Simulation summary

Formula & Space group & observed & Theory & Remark & Result \\
\hline
monoclinic Bi$_{2}$O$_{3}$ & - & formation enthalpy -577 kJ/mol (298 K) & BEEF-vdW, with its ensemble's spread & - & ΔE$_{f}$ -1.23 eV/atom \\
tetragonal LaAuSb$_{2}$ & P4/nmm & - & DFT (PBEsol) & - & ΔE$_{f}$ -0.81 eV/atom \\
ScMn$_{2}$ Laves phase & - & - & B3LYP & - & volume per atom 18.7 A^3/atom \\
CaTa2O6 & Pnma & - & PBE0 & of the electrons alone, at long wavelengths & refraction index 2.05; linear birefringence 0.151 \\